Simulation summary

PBEsol predicts that CrCo2 (Cm) (at 4 GPa) has a longest distance from Cr to its first shell of neighbours of 2.503 Å and a change in volume of -1.381 %.
r2SCAN predicts that Sc₂Cr₂CSi₂ (C2/m) (+1% uniaxial deformation along [001]) has a longest distance from Cr to its first shell of neighbours of 1.878 Å and a mean transverse strain of -0.301 %.
r2SCAN gives ZrCrSb (Pnma) (+1.6% uniaxial deformation along [010]) a longest distance from Cr to its first shell of neighbours of 3.295 Å and a mean transverse strain of -0.562 %.
r2SCAN predicts that Cr3C2 (Cmcm) (+3% biaxial strain in the (001) plane) has a longest distance from Cr to its first shell of neighbours of 2.186 Å and a strain normal to the (001) plane of -2.187 %.
PBEsol gives CrMnAs2 (Pmn21) (+1% biaxial strain in the (100) plane) a longest distance from Cr to its first shell of neighbours of 2.901 Å and a strain normal to the (100) plane of -1.041 %.
r2SCAN predicts that ZrCrSi4C6 (Pmm2) (-1% uniaxial strain along [001]) has a longest distance from Cr to its first shell of neighbours of 1.963 Å and a mean transverse strain of 0.313 %.
PBEsol gives Zr₂CrMnCo₂ (Cmcm) (-3% equibiaxial strain in (100)) a longest distance from Cr to its first shell of neighbours of 2.406 Å and a strain normal to the (100) plane of 2.280 %.
r2SCAN predicts that Ta₃Cr₅ (Cmmm) has a longest distance from Cr to its first shell of neighbours of 3.129 Å.
r2SCAN+rVV10 predicts that silver chromium thiophosphate (AgCrP₂S₆) (P2/c) (+2.4% uniaxial deformation along [001]) (remark: not the ground state) has a longest distance from Cr to its first shell of neighbours of 2.469 Å and a mean transverse strain of -0.529 %.
PBEsol gives TiVCr₂N₄ (Pmm2) (at 4.5 GPa) (remark: doubtful) a longest distance from Cr to its first shell of neighbours of 2.050 Å and a change in volume of -1.542 %.
r2SCAN gives Cr₃WTi₂C₆ (C2/m) (-1.5% uniaxial deformation along [010]) a longest distance from Cr to its first shell of neighbours of 2.118 Å and a mean transverse strain of 0.360 %.
r2SCAN gives Ta6CrMo5 (Immm) (-1.5% biaxial strain in the (010) plane) a longest distance from Cr to its first shell of neighbours of 2.736 Å and a strain normal to the (010) plane of 1.387 %.
r2SCAN+rVV10 gives C3H6CrN2O6 (P21/m) (-2.25% biaxial strain in the (001) plane) a longest distance from Cr to its first shell of neighbours of 1.562 Å.
r2SCAN predicts that Ta₁₁Cr (Cmmm) (-0.8% equibiaxial strain in (100)) has a longest distance from Cr to its first shell of neighbours of 2.811 Å and a strain normal to the (100) plane of 0.970 %.